Computed values

* Hf4SSeTe6, sheet, on the lattice of Mo4SSeTe6: PBE+D3(BJ) mean distance to the nearest neighbour 2.691 Å, height between the outermost atoms 11.05 Å, mean distance from the Hf site to its 8 nearest neighbours 2.924 Å